Simulation summary

melt-quenched amorphous InGaZnO4 (quench rate 3 K/ps), O atom (bonded to 2 In, 1 Ga and 1 Zn; 2.90 Å from the defect) at interstitial H (charge -1; as a hydroxyl; nearest metals Ga at 2.2 Å, In at 2.5 Å, Zn at 2.6 Å, Ga at 2.7 Å and Ga at 2.8 Å) | r2SCAN meta-GGA (remark: such values missed their lab check; a learned potential made the glass; it may ionize in a larger cell; metals trap two of the electrons, and in HSE06 such forms are almost never as stable as charge +1; includes a lasting rearrangement of the glass) | quadrupole coupling C_Q of ¹⁷O: 2.50 MHz | field-gradient asymmetry η: 0.44